Calculated properties

Within DFT (LDA), Ga2AlWHf2 in C2/m (remark: doubtful: it includes the strain energy of another functional's geometry) is found to have a formation energy referenced to the R-3m phases of Hf2WAl3 and Hf2WGa3 of -6.433 meV/atom.